atomic oxygen on a Pt monolayer on Cu/Pt(111) at a strain of -2.7% was studied in PET-MAD (a learned potential), where its ΔE_ads(O, θ = 1/4 ML) equals -1.60 eV, its differential O chemisorption energy (1/4 → 1/2 ML) equals -0.778 eV, its adsorption energy of oxygen on increasing the coverage from 1/2 to 1 ML equals 0.354 eV and its perpendicular O–substrate stretch at θ = 1/4 ML equals 477 cm^-1.

Within PET-MAD (a learned potential), chemisorbed oxygen on two monolayers of Pb on Y(0001) at +5.5% strain is found to have a ΔE_ads(O, θ = 1/4 ML) of -2.47 eV, a differential O chemisorption energy (1/4 → 1/2 ML) of -2.70 eV, an adsorption energy of oxygen on increasing the coverage from 1/2 to 1 ML of -2.17 eV and a perpendicular O–substrate stretch at θ = 1/4 ML of 240 cm^-1.

O* on strained Al(111) (ε = -4.9%) was studied in HSE06 (our DFT code), where its ΔE_ads(O, θ = 1/4 ML) equals -4.18 eV, its differential O chemisorption energy (1/4 → 1/2 ML) equals -4.35 eV, its adsorption energy of oxygen on increasing the coverage from 1/2 to 1 ML equals -4.40 eV and its work-function change Δφ at 1/4 monolayer equals 0.39 eV.

Within BEEF-vdW (Quantum ESPRESSO, free layers: 2, k points: 12, layers: 4), oxygen on Pd(111) at -2.2% strain is found to have a ΔE_ads(O, θ = 1/4 ML) of -1.06 eV, a differential O chemisorption energy (1/4 → 1/2 ML) of -0.261 eV, an adsorption energy of oxygen on increasing the coverage from 1/2 to 1 ML of 1.03 eV and a perpendicular O–substrate stretch at θ = 1/4 ML of 452 cm^-1.

Within PET-MAD (a learned potential), atomic oxygen on a Ni monolayer on Cu/Ni(111) at a strain of -2% is found to have a ΔE_ads(O, θ = 1/4 ML) of -3.57 eV, a differential O chemisorption energy (1/4 → 1/2 ML) of -2.32 eV, an adsorption energy of oxygen on increasing the coverage from 1/2 to 1 ML of -0.47 eV and a perpendicular O–substrate stretch at θ = 1/4 ML of 570 cm^-1.

O adsorbed on monolayer Mo on Pt(111) was studied in PET-MAD (a learned potential), where its ΔE_ads(O, θ = 1/4 ML) equals -5.23 eV, its differential O chemisorption energy (1/4 → 1/2 ML) equals -5.38 eV, its adsorption energy of oxygen on increasing the coverage from 1/2 to 1 ML equals -4.72 eV and its perpendicular O–substrate stretch at θ = 1/4 ML equals 491 cm^-1.

atomic oxygen on the Hf(0001) surface was studied in r2SCAN (VASP, four layers), where its ΔE_ads(O, θ = 1/4 ML) equals -6.52 eV, its differential O chemisorption energy (1/4 → 1/2 ML) equals -6.34 eV, its adsorption energy of oxygen on increasing the coverage from 1/2 to 1 ML equals -5.56 eV, its work-function change Δφ at 1/4 monolayer equals -0.34 eV and its perpendicular O–substrate stretch at θ = 1/4 ML equals 462 cm^-1.

chemisorbed O on 1 ML V/Cu(111) strained by +3% was studied in PET-MAD (a learned potential), where its ΔE_ads(O, θ = 1/4 ML) equals -6.40 eV, its differential O chemisorption energy (1/4 → 1/2 ML) equals -5.73 eV, its adsorption energy of oxygen on increasing the coverage from 1/2 to 1 ML equals -4.52 eV and its perpendicular O–substrate stretch at θ = 1/4 ML equals 531 cm^-1.